Simulation summary

YFe4Si2 (space group Pnnm) | r²SCAN | smallest commensurate supercell area on Si(111) with at most 2% strain 154 Å² | misfit strain for the best simple lattice match to Si(111) 2.1 %